At the DFT (r2SCAN) level, Cr3Si5B [C2] (remark: the magnetic order is undecided) shows a net magnetic moment μ of 0.1 Bohr magnetons per atom. At the DFT (r2SCAN) level, BeAl2Ge2O8 [I41/acd] shows a net magnetic moment μ of 0.0 Bohr magnetons per atom.